| formula | symmetry | method | absorption cross section per particle volume (C_abs/V) for a small sphere immersed in water, 400 to 700 nm [μm²/μm³] | absorption cross section per particle volume (C_abs/V) for a small sphere immersed in water, 700 to 1350 nm [μm²/μm³] |
|---|---|---|---|---|
| Sr2Ni4Sn3Ge | P-4m2 | r2SCAN | 29 | 6.0 |